formula & symmetry & system & method & E$_{vac}$ − E$_{CBM}$ [eV] \\
\hline
NNbO$_3$Zr(100) & P2$_1$, No. 4 & 5.0 Å film & HSE06 hybrid DFT & 4.18 \\
Br$_3$CsPd(110) & C2/c, No. 15 & 19.0 Å film & DFT (PBEsol) & 4.17 \\